At the r2SCAN+rVV10 level, a 6-atom Ag cluster on bare CoSi2(111), ending in a Si-Co-Si trilayer (lowest-energy structure lying parallel to the surface) shows a shortest Ag-Ag distance in the cluster of 2.80 Å, a min. distance to a surface silicon atom of 2.55 Å, a cluster net charge from Bader analysis of -0.03 e, a net Hirshfeld spin moment of the cluster of 0.0 μB and an E_adh, frozen free-cluster reference (positive = bound) of 11.50 eV.